KAg₂Sb (Cmcm) by PBEsol → enthalpy of formation -0.2 eV atom⁻¹
KNaB₂O₄ (R-3) by r2SCAN → enthalpy of formation -2.4 eV atom⁻¹
Na₇(HPO₄)₂(PO₄) (Pc) by r2SCAN → enthalpy of formation -2.2 eV atom⁻¹
RbTa3Te3 (P21/m) by r2SCAN+rVV10 → enthalpy of formation -0.5 eV atom⁻¹
lithium magnesium orthosilicate (Li₂MgSiO₄) (P2₁/c) by r2SCAN → enthalpy of formation -2.8 eV atom⁻¹
Ta3Au7Cd6 (P4/mmm) by LDA → enthalpy of formation -0.2 eV atom⁻¹
CaCo2B2 (I4/mmm) by r2SCAN → enthalpy of formation -0.3 eV atom⁻¹
alpha-strontium uranate by r2SCAN → enthalpy of formation -3.5 eV atom⁻¹; vs measured: formation enthalpy -1989.6 kJ/mol (α, 298.15 K, critically selected value from earlier measurements)
CsTl(NO₃)₂ (R3m) by r2SCAN → enthalpy of formation -0.8 eV atom⁻¹
K2NiF4-type Ba₂ZrO₄ by r2SCAN+rVV10 → enthalpy of formation -3.4 eV atom⁻¹
CsWO₃F (Cm) by r2SCAN → enthalpy of formation -2.6 eV atom⁻¹
Zr₂PSe₂ (R-3m) by r2SCAN+rVV10 → enthalpy of formation -1.6 eV atom⁻¹